Computed values

low-density amorphous structure of InGaZnO<sub>4</sub> at 4.75 grams per cubic centimetre, Ga atom (neighbours O at 1.88, 1.90 and 1.92 Å; nearest metal Ga at 2.81 Å; 1.78 Å from the defect) with the most spin in its sphere at an O vacancy holding two H (charge +1; as H2; the missing O was bonded to 1 Ga and 2 Zn; nearest metals Ga at 1.8 Å, Zn at 2.6 Å, Zn at 2.8 Å, In at 3.1 Å and Ga at 3.7 Å) by HSE06 on r²SCAN geometries (remark: a learned potential made the glass; the structure isn't a minimum in HSE06; this form is never the stable one in HSE06) → s contribution to the local spin moment in the PAW sphere 0.157 electrons, p component of the local spin magnetization in the PAW sphere 0.117 electrons, spin-up minus spin-down d occupation in the atom's PAW sphere 0.008 electrons
amorphous In-Ga-Zn oxide (In:Ga:Zn = 2:1:1), O atom (neighbours Ga at 1.98 Å (which has 4 O), Zn at 2.02 Å (3 O), In at 2.17 Å (5 O), In at 2.25 Å (6 O); 2.52 Å from the defect) at an O vacancy (charge +1; the missing O was bonded to 2 In and 2 Zn; nearest metals Zn at 1.9 Å, Zn at 2.0 Å, In at 2.4 Å, In at 2.5 Å and Ga at 3.3 Å) by DFT-r2SCAN (remark: a learned potential made the glass; it may ionize in a larger cell; this form is never the stable one in HSE06) → s contribution to the local spin moment in the PAW sphere 0.009 electrons, p component of the local spin magnetization in the PAW sphere 0.031 electrons
amorphous Ga-Zn-O with Ga:Zn = 5:1, Ga atom (neighbours O at 1.88, 1.92, 1.92, 1.99 and 2.00 Å; nearest metal Ga at 2.72 Å; 3.74 Å from the defect) at an O vacancy (charge +1; the missing O was bonded to 2 Ga and 1 Zn; nearest metals Ga at 1.9 Å, Ga at 2.0 Å, Zn at 2.5 Å, Ga at 3.0 Å and Ga at 3.2 Å) by LAK on r²SCAN geometries (remark: a learned potential made the glass; this form is never the stable one in HSE06) → s contribution to the local spin moment in the PAW sphere 0.002 electrons, p component of the local spin magnetization in the PAW sphere 0.001 electrons, spin-up minus spin-down d occupation in the atom's PAW sphere 0.000 electrons
amorphous In-Ga-Zn oxide (In:Ga:Zn = 1:3:2), Ga atom (neighbours O at 1.84, 1.85 and 1.87 Å; nearest metal Ga at 2.59 Å; 1.94 Å from the defect) with the most spin in its sphere at an O vacancy holding one H (charge 0; as H on metal; the missing O was bonded to 2 Ga and 1 Zn; nearest metals Ga at 1.6 Å, Ga at 1.9 Å, Zn at 2.2 Å, Ga at 3.2 Å and Ga at 3.3 Å) by LAK on r²SCAN geometries (remark: a learned potential made the glass; this form is never the stable one in HSE06) → s contribution to the local spin moment in the PAW sphere 0.118 electrons, p component of the local spin magnetization in the PAW sphere 0.120 electrons, spin-up minus spin-down d occupation in the atom's PAW sphere 0.007 electrons
amorphous In-Ga-O with In:Ga = 1:2, Ga atom (neighbours O at 1.83, 1.91, 1.99, 2.02 and 2.11 Å; nearest metal Ga at 2.98 Å; 2.09 Å from the defect) at an O vacancy (charge +1; the missing O was bonded to 1 In and 3 Ga; nearest metals In at 2.0 Å, Ga at 2.1 Å, Ga at 2.2 Å, Ga at 2.4 Å and Ga at 3.1 Å) by LAK on r²SCAN geometries (remark: a learned potential made the glass; this form is never the stable one in HSE06) → s contribution to the local spin moment in the PAW sphere 0.009 electrons, p component of the local spin magnetization in the PAW sphere 0.007 electrons, spin-up minus spin-down d occupation in the atom's PAW sphere 0.002 electrons
amorphous In-Ga-O with In:Ga = 2:1, In atom (neighbours O at 2.07, 2.10 and 2.14 Å; nearest metal Ga at 2.98 Å; 2.22 Å from the defect) with the most spin in its sphere at an O vacancy holding one H (charge 0; as H on metal; the missing O was bonded to 2 In and 2 Ga; nearest metals Ga at 1.9 Å, Ga at 2.1 Å, In at 2.2 Å, In at 2.6 Å and Ga at 3.4 Å) by LAK on r²SCAN geometries (remark: a learned potential made the glass; it may ionize in a larger cell; this form is never the stable one in HSE06) → s contribution to the local spin moment in the PAW sphere 0.152 electrons, p component of the local spin magnetization in the PAW sphere 0.087 electrons, spin-up minus spin-down d occupation in the atom's PAW sphere 0.004 electrons
amorphous In-Ga-Zn oxide (In:Ga:Zn = 5:1:6), H atom (neighbours Zn at 1.72 Å (which has 3 O), Zn at 1.79 Å (3 O); nearest O at 2.58 and 2.65 Å) with the most spin in its sphere at interstitial H (charge 0; as H on metal; nearest metals Zn at 1.7 Å, Zn at 1.8 Å, Ga at 2.9 Å, In at 3.0 Å and Zn at 3.1 Å) by LAK on r²SCAN geometries (remark: a learned potential made the glass; the structure isn't a minimum in HSE06; this form is never the stable one in HSE06) → s contribution to the local spin moment in the PAW sphere 0.115 electrons
amorphous In-Ga-O with In:Ga = 1:1, Ga atom (neighbours O at 1.86, 1.87, 1.90, 1.94 and 2.22 Å; nearest metal Ga at 3.15 Å; 4.26 Å from the defect) at an O vacancy holding one H (charge 0; as H on metal; the missing O was bonded to 3 In; nearest metals In at 1.9 Å, In at 2.1 Å, Ga at 3.2 Å, In at 3.3 Å and In at 3.5 Å) by DFT-r2SCAN (remark: a learned potential made the glass; it may ionize in a larger cell; this form is never the stable one in HSE06) → s contribution to the local spin moment in the PAW sphere 0.005 electrons, p component of the local spin magnetization in the PAW sphere 0.005 electrons, spin-up minus spin-down d occupation in the atom's PAW sphere 0.002 electrons